Computed values

At the PBEsol level, Ba2SiSe2S3 (space group Cm) (remark: doubtful: the cell and its end members may not have kept one structure) shows a ΔH_mix relative to Ba2SiSe5 (Cm) and Ba2SiS5 (Cm) of -18.48 meV atom⁻¹.